DFT results

| crystal | symmetry | case | method | remark | result |
|---|---|---|---|---|---|
| PaZrTc₂ | No. 225 | - | r²SCAN | - | density 11.39 g cm⁻³; decomposition energy ΔEd (compound minus competing phases) 55 meV per atom; atomization energy per atom 6.49 eV/atom; density of states at the Fermi energy 0.69 per eV per atom |
| MgCuAs | No. 62 | - | GGA-PBEsol | - | net spin moment 0.00 μB per atom |
| Nb3Si2 | P4/mbm | - | r²SCAN+rVV10 | - | shear modulus of elasticity 124 GPa; elastic modulus 310 GPa |
| AlGeTe | No. 166 | - | r²SCANh | - | net spin moment 0.00 μB per atom |
| Ga2SeS | P-3m1 | - | r²SCAN+D4 | - | shear modulus of elasticity 21 GPa; elastic modulus 51 GPa |
| Rb₂GeTeO₆(0001) surface | No. 146 | - | r²SCAN+rVV10 | - | electron affinity χ from a semilocal functional -0.16 eV; semilocal IP 3.37 eV |
| CaFeO(AsO₄) | No. 19 | - | r²SCAN+U | - | formation energy from the elements -2.11 eV/atom |
| Ta3Fe8Al | P3m1 | (10-11) surface | r²SCAN | - | surface energy σ 2.72 J m-2 |
| Sr₂GaBr | No. 63 | - | r²SCAN+rVV10 | - | cell volume per atom 31.6 Å³/atom |
| VO | No. 59 | - | r²SCAN+U | - | shear modulus of elasticity 105 GPa; elastic modulus 264 GPa |
| BiGa₇Rh₈F₄₈ | No. 148 | - | r²SCAN0 | - | calculated E_gap 4.91 eV |
| CsSm2CuSe4 | Cmcm | gap: HSE06, wavelength: 589, thickness: 500 | r²SCAN | 4f levels left out | calculated EP at the smallest direct gap 0.00 eV |
| BaCu₈P₄ | No. 87 | point defect Bᵢ | r²SCAN | - | binding energy of an extra boron atom to the host lattice -1.81 eV; change in cell volume induced by one extra boron atom 7.0 Å3; net spin moment change of the simulation cell after inserting one boron atom 0.00 μ_B |
| ZnPd₇Se₁₆O₄₀ | No. 2 | - | HSE06+D3 | - | calculated electronic band gap Eg with SOC included 3.05 eV; density 4.93 g cm⁻³; decomposition energy ΔEd (compound minus competing phases) 8 meV per atom |
| Sr₂Mg₂Al₁₅(101̄1) surface | No. 166 | - | r²SCAN | - | work function Φ 3.66 eV |
| Gd₂Si₂O₇ | No. 14 | neutral point defect V_{Si}, Si-rich | r²SCAN | - | energy of formation 12.00 eV |